At the RPBE on rescaled r²SCAN geometries level, brittle cleavage along a (111) sheet of Pb solutes occupying Cu lattice sites in Cu (space group Fm-3m, No. 225) (4.52 Pb per nm² or 1 per 4 primitive cells of the plane, neutral cell, cut between atomic planes 2.06 Å apart) (remark: not checked against measurements) shows a change in work of separation per Pb solute atom vs. the undoped crystal, without surface relaxation of -1.28 eV, a peak cohesive stress in unrelaxed cleavage, approximated by the stress at r2SCAN's peak-stress opening of 11.2 GPa and a relative change in maximum cleavage stress with respect to the pristine crystal, estimated at the separation where the r²SCAN traction peaks of -35.3 %.